First-principles data

crystal & space group & case & theory & remark & result \\
\hline
Y$_{3}$Ge$_{2}$F & P$\bar{4}$m2 & - & PBEsol & - & mean atomic volume 23.0 A^3/atom \\
AlCuCoAs & Pmn2$_{1}$ & - & PBE & - & ΔH$_{f}$ -0.18 eV/atom \\
Mo2W2S4Se3Te & Pm & 1 + 1 superlattice & GFN1-xTB (tight binding) & doubtful: it relaxed to a cell whose proportions differ from the given one's by over 8% & bulk modulus B$_{0}$ 60 GPa \\
cadmium(II) bromide & - & two-dimensional crystal, bilayer, parallel stacking, Br over Cd & PBE+D3 & - & valence band maximum below the vacuum level 7.18 eV \\
W$_{4}$AlTi & Cmmm & (1+1) SL & vdW-DF-cx & - & D(E) averaged from about 0.4 eV below to about 0.4 eV above E$_{F}$ 0.678 states/eV per atom \\
tungsten disulphide & - & two-dimensional crystal, 180°-twisted bilayer with S in the hollow position & PBE+D3(BJ) & - & electron affinity χ 3.85 eV \\
tin(IV) selenide & - & two-dimensional crystal, 2L, θ = 180°, Se atop Se & rev-vdW-DF2 & - & valence band maximum below the vacuum level 6.11 eV \\
Li$_{2}$Rb$_{2}$SeS & Pmm2 & (3+3) SL & HSE06@PBE & - & calculated bandgap 3.45 eV \\